pseudomorphic Zn/Nb(100), 3 ML by r2SCAN+rVV10 -> surface work function 3.75 eV, shortest interfacial bond length to substrate Nb 2.76 angstrom, average Bader charge of the first-layer atoms -0.34 e, abs(μ_spin) per atom (Hirshfeld, top layer) 0.00 μ_B
InGaZnO₄ in the amorphous phase, interstitial H (charge 0; as H on metal; nearest metals Zn at 1.8 Å, Zn at 2.4 Å, Ga at 2.4 Å, In at 2.5 Å and In at 2.9 Å) by r2SCAN meta-GGA (remark: not checked against measurements; a learned potential made the glass; this form is never the stable one in HSE06) -> second-moment width √M2 of the full In, Ga and H ESR hyperfine envelope 19.8 mT, rms width of the whole ESR spectrum from In, Ga and H hyperfine coupling with the dominant nucleus omitted 10.8 mT, spin participation ratio (as a fraction of a cell of about 170 atoms) 0.039
clean cobalt (0001) surface, reaction HfI4 → HfI3* + I*, A = 0.84 nm², P = 10 Pa by transition-state theory on optB88-vdW//r2SCAN+rVV10 (remark: r2SCAN+rVV10 missed its lab check on sticking probabilities) -> Arrhenius activation energy for reaction from the adsorbed state (250 °C) 0.27 eV, log10[k(250 °C)/s⁻¹] for the adsorbed precursor state reacting 9.5, log10 kr (reverse reaction, kr in s⁻¹) at 250 °C 10.5, log10 of the one-way (forward) rate per site in s⁻¹ at 250 °C, with no reverse reaction 3.9
CH₃C(ads) on NiAl(110) with Al/Ni termination by r2SCAN+rVV10//rev-vdW-DF2 (remark: the same calculation in rev-vdW-DF2 missed its lab check) -> ΔE_form (ref. CH₄(g) and H₂(g)) 2.25 eV
Si(100)-(2×1) surface made up of H–Si–Si–OH dimers with all OH groups on one side of the row, band of the antisymmetric C-H stretch of CH3 bonded to N (the lower in wavenumber of 2 such; 4 modes per cell) at the reacting site after the step O-H* + Hf(NEtMe)4 → O-Hf(NEtMe)3* + HNEtMe, 1.2 nm² supercell by DFT (PBEsol) (remark: the product may have lower forms) -> intensity-weighted mean harmonic frequency 2920 cm^-1
wurtzite CoO(0001) with 5.7 bridging OH per nm² (a model of cobalt's native oxide) versus amorphous SiO2 with 4.1 OH per nm², initial uptake of tetrakis(ethylmethylamido)hafnium with no inhibitor, gas-phase precursor at a pressure of 10 Pa by transition-state theory on r2SCAN+rVV10 (no better than guessing on published processes) (remark: this method missed its lab check on sticking probabilities; first steps on ideal surfaces, not a film's selectivity; one patch of a glass that a learned potential made; the slab has a lower form; this approach missed its lab check on selectivity; uptake on SiO2 may be too high) -> log₁₀ of the uptake-rate ratio of oxidized Co to SiO₂ at 150 °C 0.0, log₁₀ of the uptake-rate ratio of oxidized Co to SiO₂ at 250 °C 0.0, log₁₀ of the uptake-rate ratio of oxidized Co to SiO₂ at 350 °C 0.0
4H-SiC (space group P63mc), O on C's site next to interstitial H, 4H polytype, charge 0, spin 1/2, on the quasi-cubic site of C, about C1 symmetry, nucleus: H with 2 Si at 1.55 to 1.74 Å, part of the defect, 1.74 Å from the atom with the most spin by HSE06 hybrid DFT (remark: this charge is never the stable one) -> ¹H principal hyperfine coupling constant (smallest in magnitude) -22.4 MHz, ¹H hyperfine parameter A2 (principal values ordered by magnitude) -76.5 MHz, ¹H principal hyperfine coupling constant (largest in magnitude) -77.6 MHz
the Σ21 (541)[-111] symmetric tilt grain boundary in CsCl-type RuAl by DFT (PBEsol) (remark: not checked against measurements) -> grain boundary energy 1.617 J m⁻²